We ran DFT-LDA on Rh2Ni2Mg3In (space group Fmmm, No. 69) and found that its average DOS within approximately ±0.2 eV of the Fermi level is 0.224 states/eV per atom.
When SrAgSeCl (space group P4/nmm, No. 129) is calculated with DFT-LDA, the electron effective mass m* is 0.20 m_e.
We ran HSE06 hybrid DFT on KLaSn2O6 (space group Imm2, No. 44) and found that its crystal density is 6.408 g/cm^3, its avg. NN distance rNN is 2.140 Å, its a-axis length is 5.733 Å, its unit-cell edge length b is 8.042 Å, its c-axis lattice parameter is 5.749 Å and its mean Sn-site bond distance (CN = 6) is 2.061 Å.
When zinc blende BeSe (+0.8% (110) biaxial strain) is calculated with r2SCAN meta-GGA, the energy relative to the unstrained structure is 1.200 meV atom⁻¹ and the avg. in-plane stress (+ = tension) is 1.445 GPa.